DFT results

| crystal | symmetry | system | method | remark | formation energy [eV] |
|---|---|---|---|---|---|
| ZrNbGa | P4/nmm | neutral Nb on the Zr site (Nb_Zr), 24-atom cell, from the pure elements | DFT-r2SCAN | - | 0.70 |
| Mg₂VO₃ | C2/m | neutral vanadium on the Mg site, 48-atom cell, from the pure elements | DFT-r2SCAN | doubtful: it includes the strain energy of another functional's geometry | 2.50 |
| Mg₃RhPt₂ | P3̄m1 | neutral Pt monovacancy (V_Pt) (site 2 of 3), 48-atom cell, from the pure elements | r2SCAN+SOC | doubtful: it includes the strain energy of another functional's geometry | 1.79 |
| Ba4Au5Ge3 | Cm | neutral Au vacancy (next to 3 Ge), 36-atom cell, from the pure elements | DFT-PBEsol | - | 1.64 |
| MgZn₅S₃Te₃ | P3m1 | neutral Te monovacancy (V_Te) (site 2 of 3), 36-atom cell, from the pure elements | MACE-MPA-0 (machine-learned potential) | - | 3.06 |
| Sn2S3Te | - | neutral S vacancy (site 1 of 2) in a sheet, 36-atom cell, from the pure elements | DFT-r2SCAN | - | 1.63 |
| In₄AsSb₃ | Pm | neutral Sb monovacancy (V_Sb) (site 1 of 3), 32-atom cell, from the pure elements | DFT (LDA) | doubtful: it includes the strain energy of another functional's geometry | 2.60 |
| CaLaPt₄Sn₂ | P6̄m2 | neutral Ca on the La site (Ca_La), 32-atom cell, from the pure elements | DFT-PBEsol | - | 0.73 |
| Ta₆Mo₅Co | Immm | neutral C interstitial (Cᵢ), 24-atom cell, from the pure elements | SevenNet-l3i5 (machine-learned potential) | - | -0.26 |
| SnZnSeTe | - | neutral Zn monovacancy (V_Zn) in a sheet, 36-atom cell, from the pure elements | DFT-PBEsol | - | 1.46 |
| HfAuAl | F4̄3m | neutral Hf self-interstitial (Hfᵢ), 48-atom cell, from the pure elements | DFT-r2SCAN | doubtful | 2.18 |
| Ta2TiPt2Se10 | P1 | neutral Se vacancy (site 3 of 10), 30-atom cell, from the pure elements | MACE-MPA-0 (machine-learned potential) | doubtful: it includes the strain energy of another functional's geometry | 1.09 |
| La₂NTe | Cccm | neutral N self-interstitial (Nᵢ), 32-atom cell, from the pure elements | DFT-PBEsol | - | -2.57 |
| Ta2Ni9Al | P4/mmm | neutral Al-on-Ni antisite (site 4 of 4), 48-atom cell, from the pure elements | DFT-r2SCAN | - | 0.88 |
| Ge5Si11 | Cm | neutral Ge vacancy (site 2 of 5), 32-atom cell, Ge-rich | SCAN | doubtful: it includes the strain energy of another functional's geometry | 3.66 |
| La₂Rh₃Ge | P6₃/mmc | neutral Ge monovacancy (V_Ge), 36-atom cell, from the pure elements | r2SCAN+SOC | doubtful: it includes the strain energy of another functional's geometry | 2.45 |